La$_2$Cu$_2$O$_5$ (P$\bar{1}$), temperature: 300 | r²SCAN+U (remark: without scattering by spins) | lattice thermal conductivity along the most conductive direction at room temperature (BTE, r2SCAN+U): 2.34 W/(m·K) | average lattice thermal conductivity of the isotopically pure crystal at room temperature (BTE, r2SCAN+U): 1.99 W/(m·K) | lattice thermal conductivity along the a axis at room temperature from the Boltzmann transport equation with r2SCAN+U: 1.93 W/(m·K) | lattice thermal conductivity along the b axis at room temperature (BTE, r2SCAN+U): 2.29 W/(m·K) | lattice thermal conductivity along the c axis at room temperature (BTE, r2SCAN+U): 1.78 W/(m·K)
delafossite CuRhO2 (R-3m), temperature: 300 | r²SCAN+U | lattice thermal conductivity along the most conductive direction at room temperature (BTE, r2SCAN+U): 74.66 W/(m·K) | average lattice thermal conductivity of the isotopically pure crystal at room temperature (BTE, r2SCAN+U): 73.94 W/(m·K) | Γ$_{4ph}$/Γ$_{total}$ of heat-carrying phonons at room temperature (r2SCAN+U, BTE): 21.9 % | phonon mean free path at 50% cumulative lattice thermal conductivity at room temperature (BTE, r2SCAN+U): 78.9 nm | lattice thermal conductivity along the a axis at room temperature from the Boltzmann transport equation with r2SCAN+U: 74.66 W/(m·K) | lattice thermal conductivity along the b axis at room temperature (BTE, r2SCAN+U): 74.66 W/(m·K)